Simulation summary

- AgBS2 (C2/m): HSE06 lowest optical phonon frequency at Γ (imaginary shown as negative) 67.59 1/cm
- NaSrN (I4mm): PET-OMAD-S+D3(BJ) (machine-learned potential) lowest optical phonon frequency at Γ (imaginary shown as negative) 71.56 1/cm